{"compound": "C6H12P2O8", "space_group": "P-1, triclinic", "method": "rVV10", "V/N [A^3/atom]": 10.5}